Within r2SCAN+rVV10, Se$_{4}$O$_{7}$ [P2$_{1}$] is found to have a formation energy per atom of -0.64 eV atom⁻¹. Within r2SCAN, CaAu$_{2}$HfO$_{4}$ (calcium gold hafnium oxide) [P2/m] is found to have a formation energy per atom of -2.25 eV atom⁻¹. TaI$_{3}$Br [C2/m] was studied in HSE06, where its formation energy per atom equals -0.65 eV atom⁻¹. Within HSEsol, InZn$_{16}$Cd$_{15}$PTe$_{31}$ [Cm] is found to have a formation energy per atom of -0.54 eV atom⁻¹. La2YThN4 [R-3m] was studied in r2SCAN, where its formation energy per atom equals -1.70 eV atom⁻¹. Lu$_{2}$HfS$_{5}$ (lutetium hafnium sulfide) [Cmcm] was studied in r2SCAN, where its formation energy per atom equals -2.06 eV atom⁻¹. Within PBEsol, Bi$_{2}$Ca$_{5}$SrBaSiO$_{6}$ [Cmcm] is found to have a formation energy per atom of -2.43 eV atom⁻¹. Ti$_{4}$Sr$_{3}$K$_{2}$O$_{11}$F$_{2}$ [I4/mmm] was studied in r2SCAN+rVV10, where its formation energy per atom equals -3.41 eV atom⁻¹. Within r2SCAN, Sc$_{2}$Fe$_{2}$RuAl intermetallic [Cmcm] is found to have a formation energy per atom of -0.41 eV atom⁻¹. Mg$_{5}$CdO$_{6}$ (magnesium cadmium oxide) [C2/m] was studied in r2SCAN, where its formation energy per atom equals -2.63 eV atom⁻¹. Ge$_{7}$As$_{5}$ [Pbam] was studied in r2SCAN, where its formation energy per atom equals -0.04 eV atom⁻¹. Ga$_{2}$SiTe [P-4m2] was studied in r2SCAN+rVV10, where its formation energy per atom equals -0.17 eV atom⁻¹.